Calculated properties

rev-vdW-DF2 gives the Cr2LaP2(101) surface in I4/mmm (7.1 Å thick layer) a work function of 4.5 eV.
HSE06 hybrid DFT gives the (010) surface of In2PSb in P21/m (8.3 Å film) a calculated bandgap of 0.0 eV.
DFT (PBEsol) predicts that a neutral Ge vacancy (site 3 of 7) in SiGe in P1 (28-atom cell) (remark: doubtful) has a net spin magnetization integrated over the cell of 0.222 μB and a largest local magnetic moment (spin contribution) of 0.039 μB.
HISS+SOC gives a (100) surface slab of Mo6Ta2W (approximately 12 Å thick, indexed in the unit cell of the ordered structure) a calculated bandgap of 0.0 eV.
RS-DDH predicts that barium on the titanium site (Ba_{Ti}) in ilmenite NiO3Ti (1/8 substitution) (remark: not the ground state) has a calculated gap between the highest occupied and lowest unoccupied levels of 1.098 eV, a net spin magnetization integrated over the cell of 14 μB and a largest local magnetic moment (spin contribution) of 1.696 μB.
PET-OMat-S (machine-learned potential) gives phosphorus on the nitrogen site (P_{N}) in Ca2CoN2Ni in P42/mnm (1/8 substitution) a substitution energy of 1.8 eV.
MS0 predicts that RuPt12Pd3 in P4/mmm has a N(E) within ~0.4 eV of E_F of 1.429 states/eV per atom.
MACE-MPA-0+D3(BJ) (machine-learned potential) predicts that the (110) surface of B2CS in I-42d (8.8 Å film) has a surface energy per unit area of 1.1 J/m^2.